amorphous multicomponent oxide with In, Ga and Zn cations in a mole ratio of 1:4:1, Ga atom (neighbours O at 1.86, 1.88 and 1.89 Å; nearest metal Zn at 2.90 Å; 4.66 Å from the defect) with the most spin in its sphere at an O vacancy holding one H (charge 0; as H on metal; the missing O was bonded to 1 In and 3 Ga; nearest metals Ga at 1.8 Å, Ga at 2.0 Å, Ga at 2.4 Å, In at 2.5 Å and Ga at 3.3 Å) by LAK on r2SCAN geometries (remark: a learned potential made the glass; this form is never the stable one in HSE06) → s-channel spin population in the atom's projector augmented-wave sphere 0.125 electrons, p-electron spin moment of the atom within its PAW sphere 0.112 electrons, d-orbital spin population in the atom's PAW sphere 0.004 electrons
amorphous Ga-Zn oxide (Ga:Zn = 1:5), Zn atom (neighbours O at 1.98, 2.03, 2.06 and 2.08 Å; H at 1.80 Å; nearest metal Zn at 2.86 Å; 1.8 Å from the defect) at interstitial H (charge 0; as H on metal; nearest metals Zn at 1.7 Å, Zn at 1.8 Å, Zn at 3.0 Å, Zn at 3.2 Å and Zn at 3.3 Å) by LAK on r2SCAN geometries (remark: a learned potential made the glass; this form is never the stable one in HSE06) → s-channel spin population in the atom's projector augmented-wave sphere -0.009 electrons, p-electron spin moment of the atom within its PAW sphere -0.003 electrons, d-orbital spin population in the atom's PAW sphere 0.059 electrons
amorphous multicomponent oxide with In, Ga and Zn cations in a mole ratio of 1:2:1, Zn atom (neighbours O at 1.99, 2.02, 2.07, 2.10 and 2.21 Å; nearest metal Ga at 2.88 Å; 4.77 Å from the defect) at an O vacancy (charge +1; the missing O was bonded to 1 In, 1 Ga and 1 Zn; nearest metals Ga at 1.9 Å, Zn at 2.0 Å, In at 2.9 Å, Ga at 3.1 Å and Ga at 3.2 Å) by LAK on r2SCAN geometries (remark: a learned potential made the glass; this form is never the stable one in HSE06) → s-channel spin population in the atom's projector augmented-wave sphere 0.002 electrons, p-electron spin moment of the atom within its PAW sphere 0.002 electrons, d-orbital spin population in the atom's PAW sphere 0.002 electrons
low-density amorphous InGaZnO4 (4.75 g/cm³), O atom (neighbours Ga at 1.83 Å (which has 3 O), Ga at 1.91 Å (4 O), In at 2.17 Å (5 O); 3.24 Å from the defect) at an O vacancy (charge +1; the missing O was bonded to 1 In and 1 Ga; nearest metals Ga at 1.9 Å, In at 1.9 Å, In at 3.2 Å, Zn at 3.5 Å and Zn at 3.9 Å) by LAK on r2SCAN geometries (remark: a learned potential made the glass; this form is never the stable one in HSE06) → s-channel spin population in the atom's projector augmented-wave sphere 0.005 electrons, p-electron spin moment of the atom within its PAW sphere 0.061 electrons